DFT results

compound  symmetry  system  functional  surface energy [J/m²]
(001)-oriented monoclinic Ag2MgF8 surface  P2_1/c  outermost layer F (out of AgF), subsurface F, Ag (out of AgF), F, F, Mg, F, F, AgF, F, F, AgF and F  r2SCAN  0.53
(110)-oriented orthorhombic CaReO4Cl·2H2O surface  Cmcm  outermost layer Ca, subsurface O  r2SCAN  0.40
(001)-oriented orthorhombic HfWSi surface  Pnma  outermost layer Hf, subsurface Si  r2SCAN  2.67
(100)-oriented monoclinic Ba2Cu(PO4)2 surface  C2/m  outermost layer a half layer of Cu, subsurface O  r2SCAN  0.67
(10-110)-oriented rhombohedral ScTa4C5 surface  R-3m  outermost layer ScTa4C5, subsurface ScTa4C5  r2SCAN  1.68
(111)-oriented β-antimony tetroxide surface  -  outermost layer O, subsurface O, O and SbO  r2SCAN  0.87
LiRhF6  R-3  (01-12) surface, ending in F over 2 F  r2SCAN  0.12
(101)-oriented tetragonal Al2GeS surface  I-42d  outermost layer a half layer of Al, subsurface S, Al and Ge  r2SCAN  1.00
MgPtNbO6  P42nm  (110) surface, ending in 3 O over Mg2Pt2Nb2O6  r2SCAN  0.93
(0001)-oriented rhombohedral MnTi4(PO4)6 surface  R-3  outermost layer Ti, subsurface 3 O  r2SCAN+U  0.86
(110)-oriented tetragonal Ti3Pd5 surface  P4/mmm  outermost layer Ti3Pd5, subsurface Ti3Pd5  r2SCAN  1.66
(0001)-oriented rhombohedral SrPt2Al surface  R-3m  outermost layer a half layer of Al, subsurface Sr  r2SCAN  0.92
(10-10)-oriented hexagonal Ba3(BO3)P surface  P6_3/mmc  outermost layer 2 O, subsurface Ba2B  r2SCAN  0.73
Al2Si4O10(O2)  P-1  (001) surface, ending in 2 O over O  r2SCAN+rVV10  0.13
(103)-oriented tetragonal LuFe2Si2 surface  I4/mmm  outermost layer Fe, subsurface Si  r2SCAN  1.71
Cu2Ru3O8  C2/m  (310) surface, ending in O over RuO  r2SCAN  0.92